monoclinic Tl$_3$BrF$_2$ (#11) | r²SCAN+rVV10 | electron density of states mass: 1.9 m_e | effective density of conduction states at 300 K: 6.4e+19 per cm³ | distance to the next conduction band: 0.09 eV | hole mass: 1.5 m_e | hole density of states mass: 3.2 m_e | effective density of valence states at 300 K: 1.5e+20 per cm³
orthorhombic Ta$_4$Ir$_5$In (#47) | r2SCAN | states at the Fermi level per eV per atom of its element (Ta 5d): 0.97 | states at the Fermi level per eV per atom of its element (Ir 5d): 0.39 | states at the Fermi level per eV per atom of its element (In 5s): 0.023 | states at the Fermi level per eV per atom of its element (In 5p): 0.22
rhombohedral K$_2$Ni(CO$_3$)$_2$ (#166) | r²SCAN+U | electron mass (in the ab plane): 2.5 m_e | electron mass (along c): 16 m_e
cubic TaW$_7$ (#229) | r2SCAN | bulk modulus: 309 GPa